First-principles data

1. GaInTe (No. 156), (011̄1) surface: r2SCAN meta-GGA surface energy γ 0.24 J m-2